1. ferroelectric orthorhombic hafnium oxide, Ti_Hf-Zr_Hf associate, charge -2, spin 1, about C1 symmetry, nucleus: Hf with 7 O at 2.06 to 2.22 Å, 3.45 Å from the atom with the most spin: DD-PBE0 on HSE06 geometries (remark: hardly checked against measurements for such a metal; the electron may be partly the host's own; the isotropic part lacks core polarization) Hf-177 isotropic HFCC 3.88 MHz, ¹⁷⁷Hf dipolar HFC A_dip (A∥ = A_iso + 2A_dip) -0.14 MHz